Q: What does r2SCAN molecular dynamics give for the recoil ejection of SO3 from the surface of 1L MoS₂ + 5.7 O nm⁻² (kick along the outward normal to the group SO3 as a whole with ligands that it shared with its neighbours, which has 1 S-Mo, 1 S-O and 1 O-Mo bonds to the surface and whose S lies 1.18 Å below the highest atom, 1.40 nm² cell at 0 K) (remark: not checked against measurements; may be off, as the trajectory didn't conserve energy well)?
A: The estimated outward kinetic energy Ek retained by SO₃ after ejection by a recoil of 3.903 eV is 0.36 eV.